Calculations on neutral Na on the Sn site in cubic Sn12SrNa10 in I-43m (supercell size: 46 atoms) with vdW-DF-C09 yield a total spin magnetic moment of the cell of 0.949 Bohr magnetons. With PBEsol, we obtain for neutral interstitial Ar in orthorhombic PuNa3O4 in Fmmm (supercell size: 32 atoms) a total spin magnetic moment of the cell of 12 Bohr magnetons and a largest atomic spin magnetic moment of 2.668 Bohr magnetons. Calculations on Si substituting for P (site 2 of 4) in rhombohedral ordered GaP0.8Sb0.2 in R3m (1-in-16 replacement) with HSE06 (remark: doubtful) yield a total spin magnetic moment of the cell of 0.000 Bohr magnetons and a largest atomic spin magnetic moment of 0.000 Bohr magnetons. Calculations on neutral I on the Zn site in orthorhombic ZnSbI in Cmcm (supercell size: 30 atoms) with LDA (remark: doubtful) yield a total spin magnetic moment of the cell of 0.000 Bohr magnetons and a largest atomic spin magnetic moment of 0.000 Bohr magnetons. With r²SCAN+rVV10, we obtain for a neutral Cd vacancy (site 2 of 5) in orthorhombic ZnCd5STe5 in Pmm2 (supercell size: 24 atoms) (remark: doubtful) a total spin magnetic moment of the cell of 0.442 Bohr magnetons and a largest atomic spin magnetic moment of 0.055 Bohr magnetons. Calculations on a neutral Y vacancy in monoclinic ZrY2O5 in C2/c (supercell size: 32 atoms) with AM05 yield a total spin magnetic moment of the cell of 3 Bohr magnetons and a largest atomic spin magnetic moment of 0.883 Bohr magnetons. Calculations on Ba substituting for Rb in tetragonal VRb2F4 in I4/mmm (1-in-8 replacement) with r²SCAN+rVV10 (remark: doubtful) yield a total spin magnetic moment of the cell of 0.013 Bohr magnetons and a largest atomic spin magnetic moment of 2.413 Bohr magnetons. With PBEsol, we obtain for I substituting for Se (4-fold site) in CsCeCdSe3 in Cmcm (1 in 18) (remark: doubtful: the moment doesn't fit the electron count, so bands are partly filled on this k-mesh) a total spin magnetic moment of the cell of 6.75 Bohr magnetons and a largest atomic spin magnetic moment of 1.062 Bohr magnetons. With r²SCAN, we obtain for Si substituting for N (6-fold site) in orthorhombic ordered Mg2.5Zn0.5N2 in Pmmn (1-in-16 replacement) a total spin magnetic moment of the cell of 1 Bohr magnetons and a largest atomic spin magnetic moment of 0.221 Bohr magnetons. Calculations on neutral Ge on the Co site in cubic CoMnTiGe in F-43m (supercell size: 32 atoms) with PBEsol (remark: doubtful) yield a total spin magnetic moment of the cell of 0.963 Bohr magnetons and a largest atomic spin magnetic moment of 0.143 Bohr magnetons. With PBEsol, we obtain for Ca substituting for K in CsK2ScP2O8 in P-3m1 (1 in 4) (remark: doubtful) a total spin magnetic moment of the cell of 0.424 Bohr magnetons and a largest atomic spin magnetic moment of 0.360 Bohr magnetons. Calculations on Ir substituting for Si in cubic CaSiO3 perovskite in Pm-3m (1-in-7 replacement) with TM yield a total spin magnetic moment of the cell of 1 Bohr magnetons and a largest atomic spin magnetic moment of 0.562 Bohr magnetons.